Calculated properties

crystal, symmetry, case, method, result
K2SF4Cl2, I4/m, -, DFT-r2SCAN, calculated band gap 2.2 eV
MgScIrRh, F-43m, -, DFT-r2SCAN, electron-phonon resistivity at 300 K 4 μΩ-cm
CdO, Fm-3m, -2.4% uniaxial strain along [001], DFT-PBEsol, lowest zone-center optical phonon frequency (negative if imaginary) 225.8 cm⁻¹
NaAg2PoF, P4/mmm, -, DFT-r2SCAN, N(E) within ~0.4 eV of EF 0.087 states/eV per atom